[rev-vdW-DF2] hydroxylated α-cristobalite SiO2(101) (single silanols, 4.9 OH/nm²), band of the symmetric Ru-C stretch of CH bonded to two C and Ru (one mode per cell) at the reacting site before the step O-Ru(C5H5)* + H2O + H2O → O-Ru(OH)* + CpH + H2O (earlier: RuCp2 binds at O-H and loses Cp as CpH), 1.6 nm² cell: mean length of the stretching bonds = 2.126 Å
[r2SCAN+rVV10] β-Si3N4(0001) with 6.0 NH2 and 6.0 NH per nm², band of the symmetric Si-N stretch of NH bonded to two Si (mixed with the symmetric Si-O stretch of O bonded to C and Si; one mode per cell) at the reacting site after the step N-H* + SiPh(OMe)3 → N-SiPh(OMe)2* + MeOH, 1.5 nm² cell (remark: the product may have lower forms): mean length of the stretching bonds = 1.722 Å, Cartesian force constant between the bond's two atoms (along the bond) = 18.9 eV/Å², share of the named motion in the band = 33 %
[r2SCAN+rVV10] Si(100)-(2×1)-H phase with all dimers doubly occupied as H–Si–Si–H, band of the antisymmetric B-H stretch of BH2 bonded to B (one mode per cell) at the reacting site after the step Si-H* + B2H6 → Si-B2H5* + H2, 1.2 nm² cell (remark: the product may have lower forms): mean length of the stretching bonds = 1.190 Å, Cartesian force constant between the bond's two atoms (along the bond) = 22.2 eV/Å²
[r2SCAN+rVV10] clean monoclinic HfO2(-111) surface, band of the antisymmetric Hf-O stretch of O bonded to two Hf (one mode per cell) at the reacting site after the step HfCl3* → HfCl2* + Cl* (earlier: HfCl4 dissociates at its bond to Cl), 1.3 nm² cell (remark: the product may have lower forms): mean length of the stretching bonds = 1.939 Å, Cartesian force constant between the bond's two atoms (along the bond) = 18.4 eV/Å², share of the named motion in the band = 75 %
[r2SCAN+rVV10] amorphous InGaZnO4 with 6.9 OH per nm², band of the symmetric Si-Cl stretch of Cl bonded to Si (mixed with the skeletal bend at Si bonded to two Cl, O and Si; Si-Si stretch of Si bonded to three Cl and Si; the 3rd highest in wavenumber of 3 such; one mode per cell) at the reacting site after the step O-H* + Si2Cl6 → O-Si(SiCl3)Cl2* + HCl (SiCl3 = trichlorosilyl), 1.2 nm² cell (remark: one small patch, and a learned potential made the glass; the product may have lower forms): mean length of the stretching bonds = 2.054 Å, Cartesian force constant between the bond's two atoms (along the bond) = 14.1 eV/Å², share of the named motion in the band = 45 %